DFT results

monoclinic MgSbS2I [C2/m] by HSE06 => average volume per atom 25.6 Å3/atom
orthorhombic Pd3Co2 [Cmmm], spins 120° spiral by PBEsol => mean nearest-neighbour (NN) spacing 2.472 Å
orthorhombic Mg2Sn2Se3Te [Amm2] by r2SCAN+rVV10 => density of states N(E) averaged over approximately EF ± 0.2 eV 0.014 states/eV per atom
rhombohedral NaLuTe2 [R-3m] by TASK => hole effective mass (harmonic mean over directions) 0.378 mₑ
trigonal MoVGaC [P-3m1] by PBEsol => average volume per atom 12.3 Å3/atom
LaRhIn4Si2 [P4/mmm] by HSE06 => lowest q = 0 optical phonon frequency ν_opt (minus sign if imaginary) 52.31 cm⁻¹
Li3PdGa2Al3 [P-62m] by r²SCAN => lowest q = 0 optical phonon frequency ν_opt (minus sign if imaginary) 72.45 cm⁻¹
monoclinic In4BAs3Sb2 [Cm] by MACE-MPA-0 (machine-learned potential) => formation energy per atom -0.01 eV atom⁻¹
hexagonal MoPd5 [P-62m] by optB88-vdW => density of states N(E) averaged over approximately EF ± 0.2 eV 0.998 states/eV per atom
tetragonal Fe7Sn [I4/mmm], -3% uniaxial strain along [001], other dimensions held by PBEsol => density of states N(E) averaged over approximately EF ± 0.2 eV 0.969 states/eV per atom, electron spin polarization in an energy window around EF -4.27 %, max. atomic spin moment ms 2.416 μB, MCA energy (positive for easy-axis anisotropy) 0.020 meV atom⁻¹, uniaxial magnetocrystalline anisotropy constant Ku (positive for easy axis) 0.279 MJ/m³, orbital magnetic moment of the most magnetic element 0.053 μB
Hf3ZrO8 [Amm2], +2% biaxial strain in the (001) plane by PBEsol => lowest q = 0 optical phonon frequency ν_opt (minus sign if imaginary) -31.17 cm⁻¹, orientationally averaged electronic relative permittivity εr,∞ 5.309, n∞ (orientational average) 2.304
monoclinic TaNb3Pt2Si4 [Cm], on the lattice of TaNb3Ni2Si4 by PBEsol => density of states N(E) averaged over approximately EF ± 0.2 eV 0.300 states/eV per atom